{"formula": "In₃Al₃As₄P₂", "sg": "#8", "case": "at 1 GPa", "xc": "r²SCAN", "longest In–neighbour distance in the first coordination sphere [Å]": 2.662, "relative volume change [%]": -1.377}
{"formula": "Ba2SrIn2As4", "sg": "C2/m", "case": "+1.6% biaxial strain in the (001) plane", "xc": "HSE", "longest In–neighbour distance in the first coordination sphere [Å]": 2.858, "lattice strain Δd/d_0 of the (001) planes [%]": -0.956}
{"formula": "In₃GaAs₂Sb₂", "sg": "#38", "case": "+2% biaxial strain in the (010) plane", "xc": "r²SCAN", "longest In–neighbour distance in the first coordination sphere [Å]": 2.832, "lattice strain Δd/d_0 of the (010) planes [%]": -1.267}
{"formula": "In₄SiS₄", "sg": "#9", "case": "+1% uniaxial strain along [010]", "xc": "GGA-PBEsol", "longest In–neighbour distance in the first coordination sphere [Å]": 3.646, "mean lateral strain ε_lat [%]": -0.365}
{"formula": "BaCaRh₄In₂", "sg": "#10", "case": "+2.4% biaxial strain in the (001) plane", "xc": "r²SCAN", "longest In–neighbour distance in the first coordination sphere [Å]": 2.723, "lattice strain Δd/d_0 of the (001) planes [%]": -2.114}
{"formula": "Pd₂Pt₆In", "sg": "#44", "case": "+1.5% biaxial strain in the (100) plane", "xc": "r²SCAN", "longest In–neighbour distance in the first coordination sphere [Å]": 2.884, "lattice strain Δd/d_0 of the (100) planes [%]": -2.195}
{"formula": "AuIn2", "sg": "Pnma", "case": "+2% biaxial strain in the (010) plane", "xc": "r²SCAN", "longest In–neighbour distance in the first coordination sphere [Å]": 3.683, "lattice strain Δd/d_0 of the (010) planes [%]": -2.530}
{"formula": "ordered Al₀.₂₅In₀.₇₅Br₃", "sg": "#5", "case": "+2.4% biaxial strain in the (100) plane", "xc": "HSE06+D3", "longest In–neighbour distance in the first coordination sphere [Å]": 2.714, "lattice strain Δd/d_0 of the (100) planes [%]": -0.874}
{"formula": "In₃Al₂Sb₃As₂", "sg": "#8", "case": "+1% biaxial strain in the (001) plane", "xc": "HSE", "longest In–neighbour distance in the first coordination sphere [Å]": 2.837, "lattice strain Δd/d_0 of the (001) planes [%]": -0.808}
{"formula": "In₂AlTeSe₂", "sg": "#8", "case": "-3% biaxial strain in the (001) plane", "xc": "HSE06+D3", "longest In–neighbour distance in the first coordination sphere [Å]": 2.784, "lattice strain Δd/d_0 of the (001) planes [%]": 1.961}
{"formula": "InAl₃PAs₃", "sg": "#25", "case": "-1.6% uniaxial strain along [001]", "xc": "HSE", "longest In–neighbour distance in the first coordination sphere [Å]": 2.595, "mean lateral strain ε_lat [%]": 0.538}
{"formula": "In₇N₃Sb₂As₂", "sg": "#1", "case": "at 1.5 GPa", "xc": "r²SCAN", "remark": "doubtful: a label or description may not fit the structure that was computed", "longest In–neighbour distance in the first coordination sphere [Å]": 2.755}